Zr2TiAl (Fm-3m, No. 225), (110) surface, 7.2 Å thick film by GGA-PBEsol -> magnetization M 0.42 μ_B/atom
Ti4Fe5Ga (P4/mmm, No. 123), (101) surface, 11.4 Å thick film by r²SCAN (remark: doubtful) -> magnetization M 0.29 μ_B/atom
NbCo3 (Fmmm, No. 69) by r²SCAN -> magnetization M 0.73 μ_B/atom; vs lab value: NbCo3 (C15, Fd-3m): saturation moment per atom = 0.128 μB
Ru2CoNi2Al3 (R3m, No. 160), (11-20) surface, 8.2 Å thick film by HSE -> magnetization M 0.53 μ_B/atom
RuCo2Cu (I-4m2, No. 119) by HSE -> magnetization M 1.48 μ_B/atom
MnCo4Pd (P2/m), (110) surface, 4.4 Å film by GGA-PBEsol -> magnetization M 1.89 μ_B/atom
Co3Pd2Ni3 (R3m, No. 160), (11-20) surface, 3.8 Å thick film by GGA-PBEsol -> magnetization M 1.07 μ_B/atom
MnAu5In (P4/mmm, No. 123) by GGA-PBEsol -> magnetization M 0.63 μ_B/atom
Nb2Co3Zn2 (R-3m, No. 166) by GGA-PBEsol -> magnetization M 0.11 μ_B/atom
UBiTe (P4/nmm, No. 129), (100) surface, 4.3 Å thick film by PBEsol+D4 -> magnetization M 0.98 μ_B/atom
V4FeGe3 (I4/mcm, No. 140), (101) surface, 8.5 Å thick film by GGA-PBEsol -> magnetization M 0.25 μ_B/atom
Sc2MnGe2 (P4/mbm, No. 127), (100) surface, 13.0 Å thick film by HISS (remark: not the ground state) -> magnetization M 0.92 μ_B/atom
LaRuSbO6 (P312), (11-20) surface, 5.3 Å film by N12 -> magnetization M 0.22 μ_B/atom
K2UF6 (potassium hexafluorouranate(IV)) (P-62m, No. 189), (10-10) surface, 22.7 Å thick film by HSE -> magnetization M 0.22 μ_B/atom
12R-Ba4ZrRu3O12 by r²SCAN -> magnetization M 0.20 μ_B/atom
Rh7Co2 (P-31m, No. 162), (10-10) surface, 7.9 Å thick film by GGA-PBEsol (remark: not the ground state) -> magnetization M 0.53 μ_B/atom
V3Se4 (C2/m) by GGA-PBEsol (remark: not the ground state) -> magnetization M 0.27 μ_B/atom
Mn5Co (Cmmm), (100) surface, 5.2 Å film by GGA-PBEsol (remark: doubtful) -> magnetization M 0.49 μ_B/atom
Mg2MnCdS2Te2 (Cm, No. 8) by HSE12s -> magnetization M 0.62 μ_B/atom
TiMnRhCo (F-43m), (110) surface, 6.3 Å film by AM05 -> magnetization M 1.03 μ_B/atom
Ba3Hf2MnO9 (P-3m1, No. 164) by GGA-PBEsol -> magnetization M 0.20 μ_B/atom
Co3Pd (Pm-3m, No. 221) by AM05 -> magnetization M 1.39 μ_B/atom
VMnRuZn (F-43m) by r2SCAN+rVV10 (remark: doubtful) -> magnetization M 0.51 μ_B/atom
Li2RuBr6 (R-3) by PBEsol+SOC -> magnetization M 0.22 μ_B/atom